Computed values

compound & symmetry & case & theory & remark & work function [eV] \\
\hline
(001) B33 ZrNi surface & Cmcm & 12.2 Å film & PW91 & - & 3.92 \\
ZnAl2 intermetallic & P-3m1 & (10-10) facet, 14.5 Å film & GGA-PBE & - & 4.00 \\
TiGeSi & P2/c & (001) surface, 6.5 Å film & r²SCAN & - & 4.05 \\
Pd & - & (001) film, about 10 Å thick, with Cu for the outermost Pd & GGA-PBEsol & - & 4.59 \\
SrZrAl2Ge2 (strontium zirconium aluminum germanide) & Imm2 & (010) facet, 8.5 Å film & GGA-PBE & - & 3.51 \\
BiSbSeTe2 & - & Sn substituting for Sb in a sheet, 1 in 4 & GGA-PBE & doubtful & 4.82 \\
ordered Sb2Se1.5Te1.5 & - & Bi(Se) center (site 3 of 3) in a sheet, 1 in 6 & LDA & doubtful & 5.23 \\
LaNi2Si2 & - & (100) film, about 8 Å thick (on the ordered crystal's own axes) & GGA-PBEsol & - & 3.80 \\